First-principles data

Crystal  Symmetry  Case  Functional  Remark  Surface formation energy [J/m²]
Li3SbSe4  No. 33  (010) facet  r2SCAN+rVV10  -  0.36
cubic Zr2C  -  (311) facet  r²SCAN  -  2.25
KPtGa6  No. 123  (100) facet  r2SCAN+rVV10  -  0.92
Li2Mo3Te4  R3  (2-1-13) surface  r2SCAN+rVV10  -  0.51
Hf2Zr5B4N4  No. 166  (01-15) facet  GGA-PBEsol  -  2.56
Na2Ba3Ca5B6N12  No. 10  (101) facet  r²SCAN  may be polar  1.12
CdGa15As15Po  No. 8  (100) facet  r²SCAN  -  0.53
ErScNi  No. 6  (001) facet, non-spin-polarized  r²SCAN  -  1.23
Ga4SnSb2Te  I-42m  (103) surface  r²SCAN  -  0.59
MgPdIn  No. 216  (111) facet  GGA-PBEsol  -  0.85
K3LaAs2  No. 72  (141) facet  r²SCAN  -  0.35
LiCuMgSnS4  I-4  (121) surface  r²SCAN  -  0.63
Mn2FePt5  P4/mmm  (001) surface  r²SCAN  -  1.95
NbAs  No. 187  (21-30) facet  r²SCAN  -  2.11
Ca4Pt7Ga6  No. 229  (211) facet  r²SCAN  -  1.18
HgCd6Te7  No. 146  (21-34) facet  r2SCAN+rVV10  -  0.36
Ti5C4N  No. 87  (310) facet  r²SCAN  -  1.66
Nb15VMn15Be  No. 160  (10-17) facet, non-spin-polarized  r²SCAN  -  3.03
AlGeS3  R-3  (0001) surface  r2SCAN+rVV10  -  0.16
Mn13Ge2  No. 2  (10-1) facet  r²SCAN  -  1.39
NiCuGe  No. 194  (10-13) facet, non-spin-polarized  r²SCAN  -  1.11
Na3SbO  No. 1  (012) facet  r²SCAN  -  0.32
NiIrGe2  No. 31  (011) facet, non-spin-polarized  r²SCAN  -  1.72
PaVO5  No. 32  (010) facet  r²SCAN  -  0.72